DFT results

At the r²SCAN+rVV10 level, tetragonal PbBiScO6 in P4_2nm, tetragonal shows a ΔHf of -1.81 eV atom⁻¹.

At the LDA level, platinum shows a ΔHf of 0.00 eV atom⁻¹.

At the r2SCAN level, BaV4C4 in Cmmm shows a ΔHf of -0.35 eV atom⁻¹.

According to r2SCAN, tetragonal Ba4LaBiSe4 in I4/m, tetragonal has a ΔHf of -2.12 eV atom⁻¹.

According to r2SCAN, orthorhombic Ba2Ta2O7 in Immm, orthorhombic has a ΔHf of -3.30 eV atom⁻¹.

According to HSE06, monoclinic BaCu7HgIn7O16 in C2/m, monoclinic has a ΔHf of -1.22 eV atom⁻¹.

According to r2SCAN, trigonal Pb5Ta4O15 in P-3c1, trigonal has a ΔHf of -2.38 eV atom⁻¹.

According to r2SCAN, orthorhombic SrY3Si4 in Pmmn, orthorhombic has a ΔHf of -0.79 eV atom⁻¹.